First-principles data

| Crystal | Symmetry | System | Functional | Remark | Result |
|---|---|---|---|---|---|
| Sc₄Ir₂Tl | R3̄m | - | N12 | - | theoretical band gap 0.00 eV |
| Sr₃Y₄O₉ | R3 | - | HSE06 hybrid DFT | - | volume per atom 16.0 A^3/atom |
| Ti3Ir2PdGaAl2 | Amm2 | - | r2SCAN meta-GGA | - | ΔE_f -0.88 eV/atom |
| Mg₂Zn₃STe₄ | R3m | - | MS2 | doubtful: it includes the strain energy of another functional's geometry | ΔE_f -0.61 eV/atom |
| LaNiO₆Br | P312 | moments aligned in the same direction | revPBE0 | - | magnetic moment per atom 0.22 Bohr magnetons per atom |
| Zn2Hg2STe3 | P3m1 | - | r2SCAN meta-GGA | - | elastic stiffness coefficient c44 13.06 GPa; Poisson's ratio (Voigt–Reuss–Hill average) 0.341; longitudinal wave speed c_L in a polycrystal 3.251 km s⁻¹; transverse elastic wave velocity in the polycrystal 1.595 km s⁻¹; Debye temperature (elastic) 172.5 K |
| Pd₂TeSeO₆ | Cm | ε_[010] = +2%, uniaxial | HSE06 hybrid DFT | - | theoretical band gap 2.62 eV |
| Hf₂Ni₄ZnGa | P3̄m1 | ε_[11̄00] = +0.8%, uniaxial | PET-OMat-S (machine-learned potential) | - | volume per atom 14.4 A^3/atom |